Simulation summary

We ran r2SCAN on Ba6Mn5OS15 [C222_1, #20] and found that its average Ba Bader charge is 1.52 e, its average Mn Bader charge is 1.39 e, its average O Bader charge is -1.13 e and its average S Bader charge is -1.00 e. We ran r2SCAN on AgZn2F5 [Cmcm] and found that its average Ag Bader charge is 0.80 e, its average Zn Bader charge is 1.52 e and its average F Bader charge is -0.77 e.